Simulation summary

Calculations on the initial uptake of bis(ethylcyclopentadienyl)ruthenium after the inhibitor 1,2,4-triazole (100 Pa; a layer with a one-molecule gap in each cell wherever it stays) on clean (100) face of TiN versus amorphous Si₃N₄ carrying 4.3 NH₂ and 4.3 NH groups per square nanometer (precursor at 10 Pa) with transition-state theory on optB88-vdW//r2SCAN+rVV10 (no better than guessing on published processes) (remark: r2SCAN+rVV10 missed its lab check on sticking probabilities; first steps on ideal surfaces, not a film's selectivity; one patch of a glass that a learned potential made; the slab has a lower form; this approach missed its lab check on selectivity; uptake on Si3N4 is rough; uptake on TiN(100) may be too low) yield an orders of magnitude in uptake-rate ratio, TiN(100) over Si₃N₄, at 150 °C of -39.3, an orders of magnitude in uptake-rate ratio, TiN(100) over Si₃N₄, at 250 °C of -31.7 and an orders of magnitude in uptake-rate ratio, TiN(100) over Si₃N₄, at 350 °C of -22.9.